Computed values

- CdMgO<sub>4</sub>Zn<sub>2</sub> in Pm: DFT (LDA) (remark: doubtful: it includes the strain energy of another functional's geometry) energy of mixing from CdZnO2 and MgZnO2 in the Pmc21 structure 15.50 meV/atom